DFT results

Calculations on [Au(SO4)2]3- in aqueous media (linear, singlet, ligand bound by 2 sulfuryl O; ligand, in any protonation state: sulfate) with B3LYP-D4/C-PCM with 12 explicit outer waters yield a mean d(Au–Osulfuryl) of 2.042 Å, a total number of HBs donated to the outer solvating waters of 0.00 and a nHB accepted from outer-shell waters of 13.